r2SCAN+rVV10 predicts that the reaction O-H* + O-AlMe2* → (O)2AlMe* + CH4 (later ligand exchange; following O-H* + AlMe3 → O-AlMe2* + CH4; the grafted Al is bonded to two O and one OH of the surface) on hydroxylated monoclinic-phase HfO2(001) at 7.6 bridging OH per nm² (1.06 nm² cell) (remark: this method missed its lab check on barriers; other bonds change too) has a reverse barrier from the adsorbed products of 1.79 eV.

r²SCAN gives a regular O atom near the interface of SiO2 on the polar faces of 4H-SiC (0.9 Å into the amorphous SiO2 from interface 1, the Si face, (0001), of 4H-SiC against SiO2, total charge +1, reaction: H in a bond of the channel → H on the interface's O) (remark: one path at one site in one model; not checked against measurements) a reverse reaction barrier of 1.11 eV.

rev-vdW-DF2//r2SCAN+rVV10 gives the etch step (*Ge)GeF3 + HF(g) → *GeH + GeF4(g) (HF breaking the last Ge-Ge back bond; once the site has reacted with 2 F2) on F-terminated Ge(110) (one F per surface Ge atom) (1.36 nm² cell) (remark: r2SCAN+rVV10 missed its lab check on barriers; may include the relief of strain in an etched pit; other bonds change too) a reverse barrier from the adsorbed products of 2.36 eV.

ωB97M-V//r2SCAN+rVV10 predicts that the etch step (*N)2(*NH)Si(NH2) + HF(g) + HF(g) → (*N)(*NH)SiF(NH2) + *NH + HF(g) (HF breaking the Si-N back bond (to *N), with a second HF as the proton's relay) on β-Si3N4(0001) with 6.0 NH2 and 6.0 NH per nm² (1.50 nm² cell) (remark: r2SCAN+rVV10 missed its lab check on barriers; a higher saddle may lie on the way; the saddle covers only a later part of the step; the saddle covers only part of the step) has an activation energy of the reverse reaction, measured from an intermediate of 0.14 eV.

RPBE//r2SCAN+rVV10 gives the reaction Ti(NMe2)4 → Ti(NMe2)3* + NMe2* (dissociative adsorption) on bare Pt(111) (1.07 nm² cell) (remark: r2SCAN+rVV10 missed its lab check on barriers; a higher saddle may lie on the way; its electronic state is in doubt; other bonds change too; the saddle covers only a later part of the step; the saddle covers only part of the step) an activation energy of the reverse reaction of 0.23 eV.

ωB97M-V//r2SCAN+rVV10 predicts that the etch step *InCl + HCl(g) → *InCl-Cl + H (on 1 P), where Cl is shared with In (HCl splitting its H-Cl bond; once the site has reacted with 1 HCl) on bare InP(110) (1.47 nm² cell) (remark: not checked against measurements; a higher saddle may lie on the way; the product is barely a minimum; the saddle covers only a later part of the step; the saddle covers only part of the step) has an activation energy of the reverse reaction of 0.00 eV.

r2SCAN+rVV10 predicts that the reaction O-Hf(C5H5)(NMe2)2* + H2O → O-Hf(C5H5)(NMe2)(OH)* + HNMe2 (co-reactant's ligand exchange; following O-H* + HfCp(NMe2)3 → O-Hf(C5H5)(NMe2)2* + HNMe2; the grafted Hf is bonded to one O of the surface) on amorphous Ta2O5 with 4.7 OH per nm² (1.27 nm² cell) (remark: this method missed its lab check on barriers; a higher saddle may lie on the way; a lower path may exist; one patch of a glass that a learned potential made; other bonds change too; the barrier may be largely the molecule's release from another site; the starting surface has a lower form) has a reverse barrier from the adsorbed products of 0.97 eV.

rev-vdW-DF2//r2SCAN+rVV10 predicts that the etch step (*O)3SiBr + HF(g) + H2O(g) → (*O)3SiF + HBr(g) + H2O(g) (HF replacing Br, with H2O as the proton's relay) on α-cristobalite SiO2(101) with 4.9 single silanols per nm² (1.63 nm² cell) (remark: r2SCAN+rVV10 missed its lab check on barriers; a higher saddle may lie on the way; a lower path may exist; the saddle covers only part of the step) has a reverse barrier from the adsorbed products of 1.33 eV.